First-principles data

LiNbO2 (P63/mmc, #194), substitutional vanadium on the Nb site, 1 in 8 | HSE06 | theoretical widest gap near the Fermi level 1.961 eV | theoretical gap between filled and empty levels 1.961 eV
NiCu2 (P-3m1, #164) | WC | density of states within about 0.2 eV of the Fermi level 0.593 states/eV per atom | mean Fermi velocity 4.770 10⁵ m/s
In2BAs3 (P3m1, #156), substitutional Fe on the In site (Fe_In) (site 4 of 4), 1 in 16 | LDA (remark: doubtful: it includes the strain energy of another functional's geometry) | substitution energy 0.86 eV
ZrCo2Ni4 (I4/mmm, #139), (101)-oriented surface, 11.0 Å film | PBEsol | surface energy 2.61 J/m²
B-Gd2O3, substitutional Ca on the Gd site (Ca_Gd) (site 2 of 3), 1 in 12 | PBEsol | substitution energy 3.20 eV
ZrSnO4 (C2/c, #15), (001)-oriented surface, 7.6 Å film | r2SCAN+rVV10 | surface energy 1.50 J/m²
NbWMo4 (Cmm2, #35), (010)-oriented surface, 4.5 Å film | r2SCAN+SOC (remark: doubtful: it includes the strain energy of another functional's geometry) | surface energy 2.90 J/m²
Ta3Ga2N (P4132), (001) surface, 3.5 Å film | HSE06 | theoretical band gap 0.00 eV
Y2ZnIn, thin film exposing the (110) face, about 10 Å thick, with Pb for the outermost In | SG4 | density of states within about 0.2 eV of the Fermi level 0.637 states/eV per atom
Hf4S3Se4Te (P3m1, #156), substitutional Zr on the Hf site (Zr_Hf) (site 2 of 4), 1 in 12 | r2SCAN+D3(BJ) | lattice constant a 3.729 Å | lattice constant c 24.68 Å | mean distance from the doped site to its 6 nearest neighbours 2.633 Å | change in volume per atom 0.110 %
Pt4AuCu (P4/mmm, #123), (110)-oriented surface, 5.9 Å film | r2SCAN+SOC | surface energy 1.92 J/m²
ReO3 (P6/mmm, #191) | HSE06 | density of states within about 0.2 eV of the Fermi level 0.161 states/eV per atom | mean Fermi velocity 8.923 10⁵ m/s
Ca3NSb (P63/mmc, #194), substitutional Te on the Sb site (Te_Sb), 1 in 6 | r2SCAN | substitution energy 0.20 eV
SnPtO4 (Cmmm, #65), (100)-oriented surface, 9.8 Å film | r2SCAN | mean distance to the nearest neighbour 1.994 Å | distance between the film's outermost nuclei 9.144 Å
LaScAgGa, thin film exposing the (110) face, about 13 Å thick, with Al for the outermost Ga | HSE06 | density of states within about 0.2 eV of the Fermi level 0.572 states/eV per atom
Ba3FeO4 (R-3c, #167), neutral O monovacancy (V_O) (next to 1 Fe), 32-atom cell, from the pure elements | r2SCAN | defect formation energy 5.54 eV